Computed values

When monoclinic ZnF2·2H2O (space group C2/m, no. 12) is calculated with r2SCAN+rVV10, the minimum O–H interatomic distance is 0.98 Å, the minimum H–F interatomic distance is 1.69 Å and the minimum Zn–O interatomic distance is 2.00 Å. When triclinic Rb2UO2Cl4·2H2O (space group P-1, no. 2) is calculated with r²SCAN, the O 2p electron count per atom (filled states) is 4.7, the normalized first moment of the occupied O 2p projected density of states about the VBM is -2.58 eV, the H 1s electron count per atom (filled states) is 0.4, the normalized first moment of the occupied H 1s projected density of states about the VBM is -5.92 eV, the Cl 3p electron count per atom (filled states) is 5.5 and the normalized first moment of the occupied Cl 3p projected density of states about the VBM is -0.86 eV. When Tl2SrCaCl6 (space group R3) is calculated with r2SCAN+rVV10, the m_h* (ab plane) is 5.9 m_0 and the c-axis hole effective mass is 3.2 m_0. We ran r²SCAN on triclinic Pb2HIO6 (space group P1, no. 1) and found that its principal EFG component V_zz at the H site is 3.74 ×10²¹ V/m², its EFG asymmetry parameter η at the H site is 0.06, its unsigned quadrupole coupling constant (QCC) of H is 0.258 MHz, its highest H NQR frequency is 0.197 MHz, its principal EFG component V_zz at the I site is 7.50 ×10²¹ V/m² and its EFG asymmetry parameter η at the I site is 0.27. When monoclinic ordered ScPtGa0.5Al1.5 (space group Cm, no. 8) is calculated with r²SCAN, the principal EFG component V_zz at the Ga site is 3.03 ×10²¹ V/m², the EFG asymmetry parameter η at the Ga site is 0.19, the unsigned quadrupole coupling constant (QCC) of Ga is 12.5 MHz and the highest Ga NQR frequency is 6.29 MHz. When hexagonal Sc3Ru3AsP2 (space group P-62m, no. 189) is calculated with r²SCAN, the wavelength at the reflectance minimum is 530 nm and the R_min at the reflectivity dip is 45 %. We ran r²SCAN on orthorhombic AgHf2TeO8 (space group Cmmm, no. 65) and found that its distance to the convex hull is 36 meV atom⁻¹, its cohesive energy of the solid is 5.61 eV atom⁻¹, its crystallographic density D_x is 8.08 g/cc and its formation energy E_f calculated with spin–orbit coupling (SOC) is -2.219 eV atom⁻¹. When rhombohedral Tm6SbO12 (space group R-3, no. 148) is calculated with r²SCAN, the volume per atom is 12.9 Å3/atom. When triclinic Cd3(BO3)2 (space group P-1, no. 2) is calculated with HSE06, the theoretical electronic band gap is 3.35 eV. We ran r²SCAN on triclinic K2Tl(HF2)F4 (space group P-1, no. 2) and found that its conduction-band effective mass at 17° from the a axis is 0.70 m_0, its m_e* at 12° from [110] is 0.95 m_0 and its electron effective mass m_e* at 12° from the (001) normal is 1.3 m_0. We ran r²SCAN on tetragonal FeRu2Rh9 (space group P4/mmm, no. 123) and found that its average partial charge on iron by Bader partitioning is 0.76 e, its average partial charge on ruthenium by Bader partitioning is 0.22 e and its average partial charge on rhodium by Bader partitioning is -0.13 e. We ran r²SCAN on TiNb2Pd (space group P4mm) and found that its volume per atom is 16.9 Å3/atom. We ran r²SCAN on monoclinic V6Ga7 (space group Cm, no. 8) and found that its bare plasma frequency ω_pl is 1.18 eV, its √⟨v_F²⟩ is 1.27 ×10⁵ m/s, its ρ_0 × λ is 50.4 ×10⁻¹⁶ Ω m², its minimum unscreened plasma frequency is 0.94 eV, its maximum plasma frequency is 1.53 eV and its resistivity scaling figure of merit ρλ for the best axis is 33.8 ×10⁻¹⁶ Ω m². We ran r²SCAN on Rh2InSi (space group Cmcm) and found that its enthalpy of formation is -0.66 eV atom⁻¹. When orthorhombic Ba2ZnZrSe5 (space group Cmc21, no. 36) is calculated with r2SCAN+rVV10 shifted to the HSE06 gap, the n_a(589 nm) is 3.15, the refractive index at 589 nm for light polarized along b is 2.97 and the refractive index along the c axis at 589 nm is 2.80. We ran r2SCAN shifted to the HSE06 gap on monoclinic ordered CuGa0.5Al0.5O5As (space group P21, no. 4) and found that its static index of refraction (electronic only) is 1.70, its high-frequency relative permittivity is 2.89, its refractive index at 589 nm is 1.73, its long-wavelength birefringence is 0.089, its 589 nm birefringence is 0.103 and its Abbe number (ν_d) is 39. When monoclinic C2H4N6O2 (space group C2/c, no. 15) is calculated with r2SCAN+rVV10, the electron effective mass m_n* (density of states) is 13 m_0, the conduction band effective density of states N_c at room temperature is 1.1e+21 cm⁻³, the energy separation to the next conduction band is 0.00 eV, the effective hole mass is 2.5 m_0, the density of states effective mass of holes is 2.4 m_0 and the N_v at room temperature is 9.2e+19 cm⁻³. We ran HSE06 on Bi2AmO4Br (space group P4/mmm) and found that its theoretical smallest direct gap is 1.35 eV. We ran HSE06 on MnZrNbO6 (space group P42nm) and found that its size of the largest magnetic moment inside any manganese atomic sphere is 3.38 μB. When hexagonal Ni6ZnSb (space group P-6m2, no. 187) is calculated with r²SCAN, the volume per atom is 11.8 Å3/atom. When triclinic HgRuF6 (space group P-1, no. 2) is calculated with r²SCAN, the N_v at room temperature is 3.1e+20 cm⁻³, the energy offset ΔE to the next same-spin valence band is 2.69 eV and the depth of the opposite-spin valence-band top below the VBM is 0.70 eV. We ran r2SCAN+rVV10 on orthorhombic EuBi2 (space group Cmcm, no. 63) and found that its bare plasma frequency ω_pl is 4.17 eV, its √⟨v_F²⟩ is 6.82 ×10⁵ m/s, its ρ_0 × λ is 22.2 ×10⁻¹⁶ Ω m², its minimum unscreened plasma frequency is 1.36 eV, its maximum plasma frequency is 5.18 eV and its resistivity scaling figure of merit ρλ for the best axis is 13.7 ×10⁻¹⁶ Ω m². When monoclinic CuCdBr4 (space group P21/c, no. 14) is calculated with r2SCAN+rVV10, the effective mass of holes at 6° to the a-axis is 2.1 m_0, the b-axis hole effective mass is 3.4 m_0 and the hole effective mass at 6 degrees from the direction perpendicular to the ab plane is 10 m_0. We ran r2SCAN shifted to the HSE06 gap+SOC on orthorhombic Cs3Pb2Br4Cl3 (space group Imm2, no. 44) and found that its static index of refraction (electronic only) is 1.96, its high-frequency relative permittivity is 3.86, its refractive index at 589 nm is 2.14, its long-wavelength birefringence is 0.125, its 589 nm birefringence is 0.276 and its photon energy at which the direct absorption coefficient reaches 1 μm⁻¹ is 1.83 eV.